post-reactive complex in the gas-phase abstraction reaction of CrO2Cl2 with CH3 to give CrO2Cl and CH3Cl, spin multiplicity 2 by ωB97X-D3(BJ) → r(Cr–Cl) of the scissile bond 2.34 Å, Mayer bond order for the chromium–chlorine bond that undergoes cleavage in the reaction 0.49, C-Cl internuclear distance for the bond formed in going from reactants to products 1.79 Å, Mayer bond order of the new C–Cl bond made by the reaction 0.89